Calculated properties

When the (22-43) surface of C40 NbSi2 (P6222) is calculated with r2SCAN, the E_surf is 2.2 J/m2.
When CoFeSi2 (P2_1) is calculated with r2SCAN, the heat of formation is -0.4 eV/atom.
We ran r2SCAN on FeTc3Sc2 (P6_3/mmc) and found that its heat of formation is -0.3 eV/atom.
We ran r2SCAN on Ga2BiSe4(100) surface (P4/nnc) and found that its E_surf is 0.2 J/m2.
When Ni9CuO10 (P-1) is calculated with r²SCAN+U, the heat of formation is -1.2 eV/atom.
We ran r2SCAN on the (221) surface of Cu3Ge (Pm-3m) and found that its E_surf is 1.2 J/m2.
We ran r2SCAN on Ni9Mg2Pr(01-15) surface (R-3m) and found that its WF is 3.7 eV.
We ran r2SCAN on Ti4NiS8 (C2/m) and found that its V/N is 18 Å^3/atom.
When In2Se5 (C2) is calculated with r²SCAN+rVV10, the bulk elastic modulus is 18 GPa.
When CoMn2 (I4_1/amd) (spin-restricted) is calculated with r2SCAN, the heat of formation is 0.5 eV/atom.
When a neutral vacancy on the As sublattice in TlAsS2 (P2_1/c) is calculated with r²SCAN+rVV10, the net moment change per monovacancy (ΔM_vac) is 1 Bohr magnetons.
We ran r²SCAN+rVV10 on Bi4GeSe7 (P-3m1) and found that its heat of formation is -0.4 eV/atom.
We ran r2SCAN on In31MnO32 (I4mm) and found that its heat of formation is -1.5 eV/atom.
We ran PBEsol on double perovskite UZnSr2O6 and found that its heat of formation is -2.8 eV/atom.
We ran r2SCAN on the (011) surface of Pd6S (P21/c) and found that its E_surf is 1.2 J/m2.
We ran r2SCAN on hcp hafnium(0001) surface (P6_3/mmc) and found that its WF is 4.5 eV. Measurements on Hf (P63/mmc) find a work function of 3.65 eV (polycrystal, preferred literature value).